Simulation summary

We ran r²SCAN+SOC on WRu5N3 [P3m1] and found that its V/N is 11.2 Å³ per atom.
When NaGaGeS$_{4}$ [I-4] is calculated with B3LYP, the V/N is 25.8 Å³ per atom.